First-principles data

We ran ωB97M-V/SMD//B3LYP-D4 on F⁻ attack on the Si-Si bond of SiF<sub>3</sub>-SiF<sub>3</sub> in aqueous solution (silicon cluster model) (1 M etchant, 3 more waters treated explicitly, associative channel) (remark: this method missed its lab check) and found that its electronic energy of the fourth saddle point (hydrogen transfer) measured from the separated-reactant limit is -120.3 kJ mol⁻¹, its electronic energy of the fourth intermediate relative to the separated reactants (with the bond broken and a new group on the center) is -128.6 kJ/mol, its electronic energy of the fifth transition state relative to the separated reactants (Si-O forms and 2 H transfers) is -119.2 kJ/mol and its electronic energy of the exit-channel complex relative to the separated-reactant asymptote is -245.2 kJ mol⁻¹.
We ran ωB97M-V/SMD//B3LYP-D4 on the attack of OH⁻ on SiF<sub>3</sub>-OAl(OH)<sub>2</sub>(H<sub>2</sub>O) (a cluster representing aluminum silicate) that breaks the Si–O bond in water (1 M etchant, 3 more waters treated explicitly, associative channel) (remark: this method missed its lab check; no saddle was found, so a constrained structure stands in for it; includes the metal's uptake of water; the metal may hold too few waters; forms with a further bridge, which can be much lower, were left out) and found that its electronic energy ΔE of transition state 4 (Si–O bond rupture) referenced to the free reactants is -111.3 kJ mol⁻¹.
When the wet-etch step in which aqueous F⁻ breaks the Si-O bond of the SiO<sub>2</sub> cluster model SiF<sub>3</sub>-OSi(OH)<sub>3</sub> (1 M etchant, 2 more waters treated explicitly, associative channel) is calculated with ωB97M-V/SMD//B3LYP-D4 (remark: this method missed its lab check), the electronic energy ΔE of transition state 4 (Si–O bond rupture) referenced to the free reactants is -102.3 kJ mol⁻¹ and the electronic energy of the exit-channel complex relative to the separated-reactant asymptote is -120.0 kJ mol⁻¹.